DFT results

gas-phase transition state leading from RhCl(CO)$_{2}$ and CH$_{4}$ to the oxidative-addition product RhH(CH$_{3}$)Cl(CO)$_{2}$, singlet path / ωB97X-D3(BJ) / unsigned imaginary frequency ν$_{i}$: 785 1/cm / sum of Hirshfeld charges on the atoms of the first reactant: 0.04 e
transition structure for gas-phase silyl-group transfer between Rh(CH$_{2}$CHCH$_{2}$)(CO)$_{2}$ and SiH$_{4}$ to form Rh(SiH$_{3}$)(CO)$_{2}$ and CH$_{3}$CHCH$_{2}$, singlet path, step 2 of 2 / ωB97X-D3(BJ) / unsigned imaginary frequency ν$_{i}$: 846 1/cm / d(Rh–H) of the additional bond between the reactants: 1.62 Å / Rh–H Mayer BO (additional inter-reactant bond): 0.57 / sum of Hirshfeld charges on the atoms of the first reactant: 0.16 e
SiHCl$_{3}$ + TiCl$_{4}$ → SiCl$_{4}$ + TiHCl$_{3}$ ligand-exchange transition state in the gas phase, singlet path / ωB97X-D3(BJ) / unsigned imaginary frequency ν$_{i}$: 78 1/cm / d(Si–Ti) of the additional bond between the reactants: 3.07 Å / Si–Ti Mayer BO (additional inter-reactant bond): 0.20 / sum of Hirshfeld charges on the atoms of the first reactant: -0.10 e
transition state of the gas-phase reaction Si(CH3)3(N(CH3)2) + Si(NH2)4 → Si(CH3)3(NH2) + Si(NH2)3(N(CH3)2), singlet path, step 2 of 2; second reactant: a molecular model of an amino group; surface modeled: silicon nitride / ωB97X-D3(BJ) / unsigned imaginary frequency ν$_{i}$: 70 1/cm / sum of Hirshfeld charges on the atoms of the first reactant: 0.02 e
IrF$_{6}$ + TiCl$_{4}$ → IrClF$_{5}$ + TiCl$_{3}$F ligand-exchange transition state in the gas phase, quartet path / ωB97X-D3(BJ) / unsigned imaginary frequency ν$_{i}$: 89 1/cm / d(F–Ti) of the additional bond between the reactants: 2.32 Å / F–Ti Mayer BO (additional inter-reactant bond): 0.21 / sum of Hirshfeld charges on the atoms of the first reactant: -0.11 e / integrated spin density on the atoms of reactant 1: 2.00
transition structure for formation of RhH(PF₃)₂ and SiH₃SiH₂Cl via gas-phase ligand exchange of RhCl(PF₃)₂ with Si₂H₆, singlet path / ωB97X-D3(BJ) / unsigned imaginary frequency ν$_{i}$: 70 1/cm / d(Rh–Si) of the additional bond between the reactants: 2.47 Å / Rh–Si Mayer BO (additional inter-reactant bond): 0.56 / d(P–H) of the additional bond between the reactants: 2.33 Å / P–H Mayer BO (additional inter-reactant bond): 0.12 / sum of Hirshfeld charges on the atoms of the first reactant: 0.08 e
the transition state of the gas-phase protolysis Pt(CH3)3Cp + CH3OH → Pt(CH3O)(CH3)2Cp + CH4, singlet path / ωB97X-D3(BJ) / unsigned imaginary frequency ν$_{i}$: 1301 1/cm / sum of Hirshfeld charges on the atoms of the first reactant: 0.20 e
transition state of the gas-phase reaction MoO2Br2 + C6H5OH → MoO(OC6H5)(OH)Br2, singlet path; second reactant: a molecular model of a phenolic hydroxyl; surface modeled: an oxidised carbon mask, or a resist / ωB97X-D3(BJ) / unsigned imaginary frequency ν$_{i}$: 1384 1/cm / sum of Hirshfeld charges on the atoms of the first reactant: 0.01 e
transition state of the gas-phase protolysis Cu(hfac)(vtms) + HCl → Cu(vtms)Cl + Hhfac, singlet path; Hhfac: hexafluoroacetylacetone (enol), hfac: hexafluoroacetylacetonate, vtms: vinyltrimethylsilane, SiC5H12 / ωB97X-D3(BJ) / unsigned imaginary frequency ν$_{i}$: 160 1/cm / sum of Hirshfeld charges on the atoms of the first reactant: 0.05 e
the transition state of the gas-phase reaction Hf(CH3)2Cp2 + SiH(NH2)3 → HfH(CH3)Cp2 + Si(CH3)(NH2)3, singlet path; second reactant: a molecular model of a hydride on nitride; surface modeled: silicon nitride / ωB97X-D3(BJ) / unsigned imaginary frequency ν$_{i}$: 66 1/cm / d(Hf–Si) of the additional bond between the reactants: 3.28 Å / Hf–Si Mayer BO (additional inter-reactant bond): 0.24 / sum of Hirshfeld charges on the atoms of the first reactant: 0.19 e
transition state of the gas-phase reaction Mo(N(CH3)2)4 + SiH3OH → Mo(N(CH3)2)3(OSiH3) + HN(CH3)2, singlet path; second reactant: a molecular model of a lone silanol, in its smallest model; surface modeled: silica / ωB97X-D3(BJ) / unsigned imaginary frequency ν$_{i}$: 350 1/cm / sum of Hirshfeld charges on the atoms of the first reactant: 0.15 e
the transition state of the gas-phase reaction HfCpCl3 + cyclo[OSiH2OSiH2] → Hf(OSiH2OSiH2(cyclo[CHCHCHCHCH]))Cl3, singlet path; second reactant: a molecular model of a siloxane ring of two Si; surface modeled: silica / ωB97X-D3(BJ) / unsigned imaginary frequency ν$_{i}$: 76 1/cm / d(C–Si) of the additional bond between the reactants: 2.52 Å / C–Si Mayer BO (additional inter-reactant bond): 0.23 / sum of Hirshfeld charges on the atoms of the first reactant: 0.09 e